Calculated properties

According to HSE06, Ga7AsN8 (space group #36) (carriers: electrons) has a limited density-of-states mass of the electrons in HSE06 of 0.53 mₑ.